Within r2SCAN, GaAu4Ca5 (space group No. 123) is found to have a states at the Fermi level of 0.58 per eV per atom. Within r2SCAN, CsLiIrF6 (space group P312) is found to have a volume of 18 Å³/atom. Mn5TaTi4 (space group No. 123) was studied in r2SCAN, where its permittivity at 633 nm (ε1) equals 8.3 and its permittivity at 633 nm (ε2) equals 20. Within r2SCAN, Pt5RhTi2 (space group No. 55) is found to have a resistivity times mean free path along worst axis of 20.8 ×10⁻¹⁶ Ω m². Au2PdMg3Y3 (space group No. 189) was studied in r2SCAN, where its elastic constant (C11) equals 102 GPa, its elastic constant (C12) equals 58.0 GPa, its elastic constant (C13) equals 68.8 GPa, its elastic constant (C33) equals 93.0 GPa and its elastic constant (C44) equals 33.6 GPa. Within r2SCAN+rVV10, MnPS3 (space group No. 148) is found to have a bulk modulus of 32 GPa. Within r2SCAN, Zn4Ga4Sn (space group C2/m) is found to have an electrons per atom (filled shells, Zn 3d) of 10, a band centre from the Fermi level (filled shells, Zn 3d) of -7.75 eV, an electrons per atom (filled shells, Ga 4s) of 1.3, a band centre from the Fermi level (filled shells, Ga 4s) of -6.19 eV, an electrons per atom (filled shells, Ga 4p) of 2.4 and a band centre from the Fermi level (filled shells, Ga 4p) of -3.93 eV. Within r2SCAN, CsSbF6 (space group No. 148) is found to have an energy of formation of -2.8 eV/atom. elpasolite CrKCs2F6 was studied in r2SCAN+U, where its energy of formation equals -3.2 eV/atom. Within r2SCAN+rVV10, Li2HPO3·H2O (space group No. 14) is found to have a gap slope with pressure of 175 meV/GPa, a calculated gap slope with log volume of -5.18 eV, a calculated least direct gap slope with log volume of -5.18 eV and a hydrostatic bulk modulus of 29.6 GPa. Within r2SCAN, CaIrPdGe2 (space group I-4m2) is found to have a states at the Fermi level of 0.55 per eV per atom. Within r2SCAN+rVV10, RbGeI3 (space group No. 33) is found to have a mean Bader charge (Rb) of 0.84 e, a mean Bader charge (Ge) of 0.72 e and a mean Bader charge (I) of -0.52 e. Pt7Ni4Ti (space group No. 2) was studied in r2SCAN, where its states at the Fermi level equals 0.88 per eV per atom. AlAgCuZr (space group No. 216) was studied in r2SCAN, where its calculated band gap equals 0.0 eV. Ni2CaGe2 (space group No. 139) was studied in r2SCAN, where its energy of formation equals -0.6 eV/atom. KEuIrH6 (space group F-43m) was studied in r2SCAN, where its site moments (Eu) equals 6.83 μB. AuAg2Ca3 (space group No. 65) was studied in r2SCAN, where its interband ε2 (3 eV) equals 4.2 and its interband ε2 (5 eV) equals 3.6. Rb4La3UTe8 (space group R-3m) was studied in r2SCAN+rVV10 shifted to the HSE06 gap, where its refractive index at long wavelengths equals 2.36, its electronic permittivity equals 5.59, its refractive index at 589 nm equals 2.39, its birefringence at long wavelengths equals 0.166, its birefringence at 589 nm equals 0.085 and its onset of direct absorption at 1 per μm equals 1.46 eV. K4SbBr (space group No. 15) was studied in r2SCAN+rVV10, where its electrons per atom (filled shells, K 3p) equals 6.0, its band centre from the valence band top (filled shells, K 3p) equals -14.89 eV, its electrons per atom (filled shells, Sb 5s) equals 1.8, its band centre from the valence band top (filled shells, Sb 5s) equals -7.30 eV, its electrons per atom (filled shells, Sb 5p) equals 4.7 and its band centre from the valence band top (filled shells, Sb 5p) equals -0.37 eV. RuCdAc2O6 (space group No. 14) was studied in r2SCAN, where its nearest neighbours (Ru–O) equals 1.98 Å, its nearest neighbours (Cd–O) equals 2.25 Å and its nearest neighbours (Ac–O) equals 2.49 Å. Within r2SCAN+rVV10, MgBa2Se3 (space group No. 62) is found to have a gap slope with pressure of -43.6 meV/GPa, a calculated gap slope with log volume of 1.80 eV, a calculated least direct gap slope with log volume of 1.80 eV and a hydrostatic bulk modulus of 41.3 GPa. CuC3H6S3I (space group No. 2) was studied in r2SCAN+rVV10, where its elastic constant (C45) equals 2.4 GPa, its elastic constant (C46) equals 0.8 GPa and its elastic constant (C56) equals -2.2 GPa. C12H20MgN2 (space group P-1) was studied in r2SCAN+rVV10 shifted to the HSE06 gap, where its refractive index at long wavelengths equals 1.72, its electronic permittivity equals 2.95, its refractive index at 589 nm equals 1.79, its birefringence at long wavelengths equals 0.271, its birefringence at 589 nm equals 0.341 and its onset of direct absorption at 1 per μm equals 2.62 eV. Sc6PtS4 (space group No. 63) was studied in r2SCAN, where its plasma frequency equals 2.49 eV, its rms Fermi velocity equals 3.14 ×10⁵ m/s, its resistivity times mean free path equals 27.2 ×10⁻¹⁶ Ω m², its lowest plasma frequency equals 1.92 eV, its highest plasma frequency equals 3.14 eV and its resistivity times mean free path along best axis equals 18.7 ×10⁻¹⁶ Ω m². Within r2SCAN, recoil-free γ-ray resonance absorption by antimony-121 in AuPd4Sb (space group No. 12) is found to have an isomer shift against InSb (Sb) of 0.90 mm/s, a quadrupole coupling (Sb) of -4.73 mm/s, a field gradient Vzz (Sb) of 10.8 ×10²¹ V/m² and a field gradient's asymmetry (Sb) of 0.50. Within HSE06, TlNa6Br8 (space group No. 225) is found to have a sizes of the largest moments within atomic spheres (Tl) of 0.27 μB. AuAg2Sb (space group No. 139) was studied in r2SCAN, where its absorption of a small sphere in water (400 to 700 nm) equals 19 μm²/μm³ and its absorption of a small sphere in water (700 to 1350 nm) equals 2.9 μm²/μm³. Zr3YN4 (space group No. 65) was studied in r2SCAN, where its resistivity times mean free path along worst axis equals 10.3 ×10⁻¹⁶ Ω m². Within r2SCAN, Al2PdSr2 (space group No. 15) is found to have a quadrupole coupling size (Pd) of 120 MHz, a highest NQR line (Pd) of 32.1 MHz, a field gradient Vzz (Al) of -2.60 ×10²¹ V/m², a field gradient's asymmetry (Al) of 0.89, a quadrupole coupling size (Al) of 9.22 MHz and a highest NQR line (Al) of 2.48 MHz. ordered Hf0.5Ti0.5Au (space group No. 99) was studied in r2SCAN, where its states at the Fermi level per eV per atom of its element (Hf 5d) equals 0.54, its states at the Fermi level per eV per atom of its element (Ti 3d) equals 0.78 and its states at the Fermi level per eV per atom of its element (Au 5d) equals 0.050. beta-K2SO4-type ZnCs2Cl4 was studied in r2SCAN+rVV10 shifted to the HSE06 gap, where its refractive index at long wavelengths equals 1.66, its electronic permittivity equals 2.75, its refractive index at 589 nm equals 1.68, its birefringence at long wavelengths equals 0.013, its birefringence at 589 nm equals 0.013 and its Abbe number equals 48. Measurements on ZnCs2Cl4 (Pnma) find a refractive index of 1.589 (at 589 nm, least principal value). Y10Ge3Te3 (space group No. 189) was studied in r2SCAN, where its mean Bader basin volume (Y) equals 20.1 Å³, its mean Bader basin volume (Ge) equals 35.4 Å³ and its mean Bader basin volume (Te) equals 37.0 Å³.